Computed values

Task: estimate the HSEsol result for Sc3ZrCo8 (R3m, no. 160).
Answer: electronic density of states near the Fermi level (within about 0.4 eV) 0.690 states/eV per atom

Q: What does r²SCAN give for O substituting for N (site 1 of 5) in Hf7ZrC3N5 (P3m1) (5% O)?
A: The unit-cell edge length a is 3.182 Å, the lattice parameter c is 21.97 Å, the average of the 6 shortest interatomic distances from the doping site is 2.354 Å and the change in average atomic volume is 0.080 %.

Q: What does HSE06 give for Zn6SnO8 (Fm-3m, no. 225)?
A: The mass density is 6.561 g cm⁻³, the average nearest-neighbor distance is 2.107 Å, the unit-cell edge length a is 8.648 Å and the average bond length from Zn to its 6 closest atoms is 2.164 Å.

Task: estimate the PBEsol result for a Be6NiZn(11-20) slab (R-3m, no. 166) (9.2 Å slab).
Answer: surface formation energy 1.87 J/m2